Simulation summary

| Formula | Symmetry | Case | Method | Result |
|---|---|---|---|---|
| barium magnesium oxide Ba2MgO3 | Immm, #71 | - | r²SCAN | ΔHf -2.65 eV atom⁻¹ |
| La3IrSn | Pnma | (101) surface | r²SCAN | E_surf 0.75 J m-2 |
| Au3Ga(NO2)4(NO3)16 | P-1 | - | HSE06+D3 | magnetization M 0.00 μB per atom |
| strontium lanthanum oxide Sr5LaO6 | C2/m, #12 | - | r²SCAN | average volume per atom 17.1 Å³/atom |
| Mn5Co4Al9 | C2/m | no spin | r²SCAN | theoretical electronic band gap 0.00 eV |
| (331)-oriented Heusler Co2VGa surface | - | - | r²SCAN | electron work function 4.17 eV |
| Ni3Sn-type La3Al | P63/mmc | - | r²SCAN | bulk elastic modulus 39 GPa |
| fergusonite SmNbO4 | - | - | r²SCAN | mass density 6.57 g/cm³; decomposition energy ΔEd (compound minus competing phases) -125 meV per atom |